[evGW0] tetragonal La₂ScAlO₆ (I4/m): calculated bandgap = 5.7 eV
[r²SCAN] orthorhombic Ta₃CoB₅ (Amm2): calculated bandgap = 0.0 eV
[G0W0 with spin-orbit coupling] tetragonal BeGa₅SiBAs₈ (P4̄2m): calculated bandgap = 1.2 eV
[HSE06] W2O5 (C2/c): calculated bandgap = 0.0 eV
[HSE06] SrBeSi2N4 (P-62c): calculated bandgap = 4.2 eV
[r²SCAN] Ca2BiScO6 (P21/c): calculated bandgap = 2.7 eV
[r²SCAN] cubic ScZr₆N₈ (Fm3̄m): calculated bandgap = 0.0 eV
[DD-RSH-CAM with spin-orbit coupling] tetragonal Li₃Zn₂Be₈B₃O₁₆ (P4̄): calculated bandgap = 9.6 eV